compound, system, functional, remark, solute energy relative to that at its most favourable site in bulk Mo (negative values indicate a segregation tendency) [eV]
interstitial oxygen at the asymmetric Σ27 grain boundary (1 -4 1)/(-11 -4 5) in body-centred cubic molybdenum (35.4° misorientation), "ML-potential energy ranking 83 of 87 (1 = lowest energy), solute loading 0.79 atoms per nm²", DFT-r2SCAN, not checked against measurements; it moved off that site as it relaxed, -0.88